Computed values

TmVSi3 [P63/mmc] by GGA-PBE → heat of formation -0.50 eV atom⁻¹